DFT results

We ran HSE on MgCs2Po2 (Ibam) and found that its calculated band gap is 2.29 eV.
We ran r²SCAN on NiFeP (P4/nmm) and found that its saturation magnetisation μ_0M_s is 0.40 T and its spin polarization P at the Fermi energy is 32 %.
We ran r²SCAN+rVV10 shifted to the HSE06 gap on K3Sr2PaS6 (C2/m) and found that its direct absorption edge (α = 1 μm⁻¹) is 3.74 eV, its calculated absorption onset energy minus bandgap is 0.29 eV, its direct absorption edge (α = 10 μm⁻¹) is 3.80 eV, its coefficient of direct absorption for 589 nm light is 0.00 per μm and its ideal solar conversion efficiency of a 0.5 micron thick PV cell without phonon-assisted absorption is 0.8 %.
We ran r²SCAN+rVV10 on BaSnOS (Pbcm) and found that its calculated band gap is 2.92 eV.